Computed values

NbAl in P4/nmm, #129 was studied in TM, where its mean atomic volume equals 17.0 Å³/atom.
Within MACE-MPA-0 (machine-learned potential), the (100) surface of Cu2Ge in P4/nmm (9.2 Å film) is found to have an E_surf of 1.01 J/m2.
A Te atom occupying an I lattice site (TeI) (site 3 of 4) in HgI₂Cl in P1, #1 (1 in 16) was studied in N12, where its net spin magnetic moment per cell equals 1.002 Bohr magnetons and its largest on-site spin moment equals 0.320 Bohr magnetons.
Neutral Au on the In site (AuIn) (site 5 of 6) in AgIn₆Au₅Sn₃ in P1, #1 (30-atom cell) was studied in hybrid DFT (HSE06), where its density of states within about 0.4 eV of the Fermi energy equals 0.305 states/eV per atom.
Within DFT-PBEsol, a Cd atom occupying a Sn lattice site (CdSn) (site 1 of 8) in AuCuSn₂ in P3m1, #156 (1 in 24) is found to have a density of states within about 0.4 eV of the Fermi energy of 0.342 states/eV per atom.
Within DFT-PBEsol, a Mg atom occupying a Rh lattice site (MgRh) (12-fold site) in Rh₂Al₅ in P6₃/mmc, #194 (1 in 8) is found to have a density of states within about 0.4 eV of the Fermi energy of 0.261 states/eV per atom.
A neutral V vacancy in VMo2CrN4 in P3m1 (32-atom cell) was studied in PBEsol+DMFT, where its largest long-lived d-shell local moment in the paramagnetic state equals 1.444 Bohr magnetons and its maximum instantaneous local moment of a d shell equals 2.333 Bohr magnetons.
Ba2La2NiTe2O12 in R-3 was studied in hybrid DFT (HSE06), where its calculated largest energy gap near the Fermi level equals 4.571 eV, its calculated energy gap between occupied and unoccupied states equals 4.571 eV and its largest on-site spin moment equals 1.758 Bohr magnetons.
Within WC, hexagonal zirconium monophosphide is found to have a density of states within about 0.4 eV of the Fermi energy of 0.321 states/eV per atom.
a (010)-oriented ZrTaC₂ surface in Pmmn, #59 (4.6 Å film) was studied in DFT-PBEsol, where its E_surf equals 1.98 J/m2.
Within DFT-PBEsol, K2BiSbS2Se2 in Cm is found to have an electron effective mass m* of 0.20 m_0.
Within r2SCAN+SOC, Sc₅SbBi₄ in Immm, #71 is found to have a density of states within about 0.4 eV of the Fermi energy of 0.210 states/eV per atom.